formula & symmetry & case & method & remark & result \\
\hline
SbTe$_2$ & P$\bar{3}$m1 & Pb-on-Sb substitution, 1 in 9 & DFT (PBEsol) & - & density of states within about 0.4 eV of the Fermi energy 0.596 states/eV per atom \\
Co2NiCu & I4/mmm & (100) surface, 5.1 Å film & SevenNet-l3i5 (machine-learned potential) & - & γ$_{surf}$ 2.1 J m⁻² \\
Co9S8 & I4/mmm & I substituting for S (4-fold site), 1 in 16 & LAK & doubtful: it includes the strain energy of another functional's geometry & substitution energy E$_{sub}$ 2.4 eV \\
FePdSi4 & R-3m & - & SevenNet-l3i5 (machine-learned potential) & - & softest optical mode frequency at q = 0 (negative if unstable) 90.15 cm-1 \\
AlGa$_3$Sb$_4$(010) slab & Cm & 10.8 Å film & DFT (PBEsol) & - & mean nearest-neighbour (NN) spacing 2.640 angstrom; slab thickness between the outermost nuclei 9.257 angstrom; shortest interatomic distance d$_{min}$ 2.616 angstrom \\
TaMoCuAl5 & P4/mmm & Ga substituting for Al (next to 6 Al, 2 Cu, 2 Mo and 2 Ta), 1 in 20 & DFT (PBEsol) & - & lattice constant a 3.778 angstrom; lattice parameter c 8.349 angstrom; mean dopant–neighbour distance over the 12 closest atoms 2.775 angstrom; ΔV$_{atom}$/V$_{atom}$ -0.109 % \\
Sn2Ge2Te3Se & - & sheet & r²SCAN+rVV10 & - & ΔE$_{mix}$ vs. isostructural 2D SnGeSe$_2$ and 2D SnGeTe$_2$ 20.38 meV per atom \\
orthorhombic GeMgN$_2$(100) slab & - & 5.5 Å film & DFT (PBEsol) & - & γ$_{surf}$ 1.6 J m⁻² \\